{"compound": "β-trisilicon tetranitride", "system": "arsenic substituting for nitrogen, N site surrounded by 3 Si atoms averaging 1.74 Å away, m_tot(q = +1) = 1 μB, m_tot(q = 0) = 0 μB, q = +1 not in its ground-state configuration", "method": "DD-r2SCAN", "remark": "one charge is never the lowest (negative U); such values missed their lab check", "energy released on relaxing charge state +1 from the equilibrium geometry of charge state 0 to its own [eV]": 1.01, "Huang–Rhys factor in charge state +1, starting from the geometry of charge state 0": 21, "ħω_eff, charge state q = +1, along the +1/0 configuration coordinate [meV]": 42, "energy released on relaxing charge state 0 from the equilibrium geometry of charge state +1 to its own [eV]": 1.55, "Huang–Rhys factor in charge state 0, starting from the geometry of charge state +1": 29, "ħω_eff, charge state q = 0, along the +1/0 configuration coordinate [meV]": 48}